Crystal	Symmetry	Theory	Energy of formation [eV per atom]
Pd6CuZn3	P21/m	DFT (r2SCAN)	-0.4
La3PdIn11	P4/mmm	DFT (r2SCAN)	-0.6
NiSiP2	P-4m2	DFT (r2SCAN)	-0.3
BaPd2In2	C2/m	DFT (r2SCAN)	-0.7
Co7Al3	C2/m	DFT (r2SCAN)	-0.3
ScBC	Immm	DFT (r2SCAN)	-0.6
HfTiCu4Al2	P4/mmm	DFT (r2SCAN)	-0.3
K3Np2O7	P-1	r²SCAN+U	-2.8
UNiRuPt	Pmmm	DFT (r2SCAN)	-0.5
TiTaWRu	P4mm	DFT (r2SCAN)	-0.4
Pd(SO4)2·2H2O	P21/c	r²SCAN+rVV10	-1.1
Gd2MgPtO6	P21/c	DFT (r2SCAN)	-2.7